crystal  symmetry  system  theory  remark  result
tetragonal HfSiO4  I41/amd  copper atom occupying a hafnium lattice site (CuHf), charge -2, spin 1/2, about C2v symmetry, nucleus: Si with 4 O at 1.61 to 1.64 Å, 3.58 Å from the atom with the most spin, mean of 2 alike  r2SCAN on HSE06 geometries  the isotropic part lacks core polarization  isotropic ²⁹Si hyperfine coupling a -6.72 MHz; axial ²⁹Si hyperfine coupling b (A∥ = a + 2b) -1.04 MHz
OH-terminated α-cristobalite SiO2(101) with 4.9 single Si-OH groups per nm²  -  band of the symmetric C-H stretch of CH2 bonded to two C (mixed with the C-H stretch of CH2 bonded to two C; one mode per cell) at the reacting site after the step O-H* + Ir(MeCp)(chd) → O-Ir(chd)* + MeCpH (chd = 1,3-cyclohexadiene), slab model with a cell area of 1.6 nm²  rev-vdW-DF2  such values missed their lab check in r2SCAN+rVV10; the product may have lower forms  harmonic wavenumber 2914 cm-1
3C-SiC  F-43m  aluminum atom occupying a silicon lattice site (AlSi), spin magnetic moments of 1 and 0 μB in charge states 0 and -1, respectively  HISS  -  mass-weighted displacement ΔQ between the charge states (0/-1) 0.90 amu^½ Å; largest displacement of an atom between the charge states (0/-1) 0.10 Å
amorphous InZnO_x (In/Zn = 1/1)  -  Zn atom (bonded to 5 O at 1.94 to 2.22 Å), pristine, quenched model 7  r2SCAN  such values missed their lab check; a learned potential made the glass; the sign means little, as η is near 1  quadrupole coupling C_Q of ⁶⁷Zn -30.3 MHz; field-gradient asymmetry η 0.99
cassiterite (SnO2)  -  palladium atom occupying a tin lattice site (PdSn), charge -1, spin 1/2, about C2h symmetry, nucleus: Sn with 6 O at 1.99 to 2.08 Å, 3.72 Å from the atom with the most spin, mean of 2 alike  PBEsol on HSE06 geometries  rough, as it's sensitive to the k-mesh; the isotropic part lacks core polarization  isotropic ¹¹⁹Sn hyperfine coupling a -16.1 MHz; axial ¹¹⁹Sn hyperfine coupling b (A∥ = a + 2b) -6.55 MHz
reaction 3 Al(N(CH3)2)3(g) + 2 NiCp(NO)(g) + 9/2 H2(g) → Ni2Al3(s) + 2 CpH(g) + 3 HN(CH3)2(g) + 6 CH3NCH2(g) + 2 NH3(g) + 2 H2O(g)  -  -  ωB97M(2) with measured sublimation enthalpies and rev-vdW-DF2's formation energy of the solid  the same calculation in ωB97M-V missed its lab check  reaction enthalpy at 298 K 0.98 eV
CH4 at the OH-terminated Si(111) surface, one OH per topmost Si  -  molecular adsorption, coverage 0.87 nm⁻²  HSE06-D3//r2SCAN+rVV10  not checked against measurements; an idealized termination  adsorption energy (negative if bound) -0.15 eV
SiCl2OCH3(ads) → SiClOCH3(ads) + Cl(ads) on clean Si-terminated ZrSi2(021), axes c < a < b  -  -  r2SCAN+rVV10//rev-vdW-DF2  the same calculation in rev-vdW-DF2 missed its lab check  activation barrier from the adsorbed reactant 1.03 eV
Mo at the Ir/SiO2 coincidence phase boundary, (111) plane of Ir against the O-terminated (0001) plane of α-quartz SiO2  -  area per solute 0.83 nm², supercell with 13:4 surface cells, rotation angle 13.9°, in-plane strains in SiO2 of -0.4% and -0.4%  PBEsol  not checked against measurements; an idealized interface, with no sites tried inside the SiO2; the partner has distorted  segregation energy from a substitutional site in bulk Ir (negative if bound) (most stable site) -1.20 eV
wurtzite AlN  P63mc  Be on Al's site next to Sc on Al's site, charge 0, C1 symmetry, atom: the defect's Be, with 3 N as neighbours  PBEsol at r2SCAN's lattice  -  single-atom (Einstein) wavenumber (stiffest axis, with all other atoms held) 669 cm-1
isolated Bi adatom on Pt(100)  -  -  r2SCAN+rVV10  this method missed its lab check on barriers  hopping diffusion barrier in the easiest direction 1.067 eV
gaseous SiF(NH2)2  -  name: diamidofluorosilicon  binary-encounter-Bethe (BEB) theory on G0W0 levels//ωB97X-D3(BJ)  not checked against measurements  total electron-impact ionization cross section at 70 eV 9.54 Å²; total electron-impact ionization cross section at 100 eV 9.47 Å²; total electron-impact ionization cross section at 200 eV 7.77 Å²; total electron-impact ionization cross section at 500 eV 4.69 Å²; total electron-impact ionization cross section at 1000 eV 2.88 Å²
substitutional Ir at a site 4.6 Å below the Mo(100) surface  -  -  RPBE on rescaled rev-vdW-DF2 geometries  the same calculation in rev-vdW-DF2 missed its lab check on pure metals  substitution energy (Ir taken from solid Ir, Mo returned to solid Mo) 0.08 eV
monoclinic HfO2  P21/c  titanium atom occupying a hafnium lattice site paired with a sulfur atom occupying an oxygen lattice site (TiHf–SO), charge -2, spin 1, on the O site with 3 Hf at a mean 2.08 Å, about C1 symmetry, nucleus: S with 1 Ti at 2.33 Å and 3 Hf at 2.36 to 3.07 Å, part of the defect, 2.33 Å from the atom with the most spin  HSE06  -  quadrupole coupling eQVzz/h of ³³S -7.74 MHz; field-gradient asymmetry η 0.15; net spin on the atom (in its Voronoi cell) 0.027 electrons; net s spin on the atom (in its PAW sphere) -0.003 electrons; net p spin on the atom (in its PAW sphere) -0.013 electrons; net d spin on the atom (in its PAW sphere) 0.011 electrons
ZrSiO4  I41/amd  interstitial H next to interstitial H, charge -1, spin 1/2, about C1 symmetry, nucleus: Zr with 8 O at 2.19 to 2.33 Å and 1 H at 2.31 Å, with the most spin  r2SCAN on HSE06 geometries  not checked against measurements; this charge is never the stable one  quadrupole coupling eQVzz/h of ⁹¹Zr -40.6 MHz
gaseous P(NH2)(OtBu)2  -  name: aminobis(tert-butoxy)phosphine  binary-encounter-Bethe (BEB) theory on G0W0 levels//ωB97X-D3(BJ)  not checked against measurements  electron-impact ionization rate coefficient (Maxwellian electrons, kT = 2 eV) 7.3e-16 m³/s; electron-impact ionization rate coefficient (Maxwellian electrons, kT = 3 eV) 6e-15 m³/s; electron-impact ionization rate coefficient (Maxwellian electrons, kT = 5 eV) 4.1e-14 m³/s; electron-impact ionization rate coefficient (Maxwellian electrons, kT = 10 eV) 2.2e-13 m³/s